chalcopyrite CdSiAs2 in I-42d (gap: HSE06, wavelength: 589, thickness: 500) was studied in an independent-particle absorption spectrum with spin-orbit coupling (r2SCAN, with HSE06's shift), where its theoretical blueshift of the optical absorption onset from the electronic band gap, spin–orbit effects included equals 0.18 eV, its refractive index at 589 nm including spin-orbit coupling equals 3.95 and its birefringence at 589 nm with SOC equals 0.005.
Within r2SCAN+DMFT at 600 K with a fixed double counting, tau-Co21Al2B6 is found to have a change in resistivity ρ on lowering the assumed scattering rate from Γ to Γ/10 of 45 % and a paramagnetic DMFT electronic thermal conductivity at 600 K of 19.8 W m⁻¹ K⁻¹.
Within r2SCAN+rVV10, the (001) surface of NaTl3Th2Te6 in C2/m (remark: may be polar) is found to have a surface energy σ of 0.69 J/m².
Within r2SCAN, α-lithium aluminum oxide is found to have a lattice thermal conductivity along the most conductive direction at 300 K (BTE, r2SCAN) of 30.41 W m⁻¹ K⁻¹.
Within Meep, on r2SCAN, ScMn2Pd9 in P4/mmm is found to have an extinction ratio of the wire grid at 365 nm of 28.0 dB and a WGP transmittance at 365 nm of 66 %.
BaAu3Sn4 in P4/mmm was studied in r2SCAN, where its median-to-maximum ratio of the plasma frequencies along the three principal axes equals 1, its solar absorption efficiency of a flat surface equals 34 %, its daylight transmittance at a film thickness of 200 nm equals 0.00 %, its LSPR quality factor −ε′/ε″ (λ = 555 nm) equals 0.30, its 555 nm reflectivity equals 59 % and its difference in %R between polarizations (λ = 555 nm) equals 3 points.
Within derived from AMSET without the carriers' screening of phonons (r2SCAN's bands fitted to HSE06's, with spin-orbit coupling), and from the phonons' Boltzmann equation (r2SCAN), ordered Hg0.5Cd0.5S in Pna21 is found to have a dimensionless figure of merit at 600 K, optimized over hole concentration, with the phonon thermal conductivity scaled from 300 K of 0.827.
SrMn5Br12 in C2/m was studied in r2SCAN+U+rVV10, where its volume equals 28.3 Å³ per atom.
Within r2SCAN, SmBS3 in Pna21 is found to have a BTE-calculated LTC along the a axis at 300 K using r2SCAN of 1.67 W m⁻¹ K⁻¹, a r2SCAN lattice thermal conductivity κL in the b direction at 300 K from the phonon Boltzmann equation of 1.33 W m⁻¹ K⁻¹, a c-axis phonon thermal conductivity κph at T = 300 K (Boltzmann transport equation, r²SCAN meta-GGA) of 2.09 W m⁻¹ K⁻¹, a MFP below which phonons contribute 50% of κ_lat at 300 K (r²SCAN, BTE) of 27.2 nm, a r2SCAN-BTE orientationally averaged lattice thermal conductivity at 300 K in the isotopically pure limit of 1.72 W m⁻¹ K⁻¹ and a four-phonon scattering fraction for heat-carrying modes at 300 K from the Boltzmann transport equation with r2SCAN of 11.0 %.
Within PBEsol, ordered Sc1.5Al0.5N(10-10) surface in P63/mmc is found to have a work function Φ of 3.13 eV.
Nd3ThN4 in Cmmm was studied in r2SCAN, where its density equals 8.72 g/cm³, its decomposition energy ΔEd (compound minus competing phases) equals 4 meV atom⁻¹ and its total density of states (TDOS) at EF equals 0.18 per eV per atom.
Within r2SCAN, Li2AgGa2 in R-3m is found to have a theoretical bandgap of 0.00 eV.
Within r2SCAN+U, Zn2CoTeO6 in C2/c is found to have a magnetization M of 0.00 μB per atom.
Within r2SCAN, Pd4Au in I4/m is found to have a magnetization M of 0.26 μB per atom.
Within r2SCAN, rock-salt yttrium arsenide in Fm-3m is found to have a magnetization M of 0.00 μB per atom.
Li3PrS3 in R-3 was studied in HSE06 (remark: 4f levels left out), where its theoretical bandgap equals 3.69 eV.
Within PBEsol, with independent particles, ScNbGe in P4/nmm (gap: HSE06, wavelength: 365, period: 100, width: 30, height: 150) is found to have a film refractive index at 365 nm of 2.22 and a k (film, λ = 365 nm) of 2.86.
Within r2SCAN, AgIn3As2S2 in P-4m2 is found to have an electronic dielectric permittivity εel (r2SCAN meta-GGA) of 10.41.
RbCrV2O7(110) surface in P21/c was studied in r2SCAN+U, where its ionization potential equals 5.90 eV.
Within at 0 K, r2SCAN, Mg(SH)I in P63mc is found to have a largest clamped electro-optic coefficient of 4.09 pm/V, a max. n³r^S of 26.6 pm/V and a max. n³r^S/ε (ε parallel to the field) of 5.80 pm/V.
lanthanum chromium borate in R32 was studied in HSE06, on the structure from r2SCAN+U, of the electrons alone, at long wavelengths, where its birefringence equals 0.094 and its n equals 1.935.
YRh6P4 in P-6 was studied in r2SCAN, from the optical spectrum, where its plasma frequency of the conduction electrons equals 2.13 eV.
Within r2SCAN+rVV10, LaCuTeS(011) surface in P21/c is found to have a surface energy σ of 0.74 J/m².
Within r2SCAN, FePd2Pt5 in I4/mmm is found to have a density of 17.33 g/cm³, a decomposition energy ΔEd (compound minus competing phases) of -11 meV atom⁻¹, a cohesive energy per atom of 5.35 eV/atom and a total density of states (TDOS) at EF of 0.79 per eV per atom.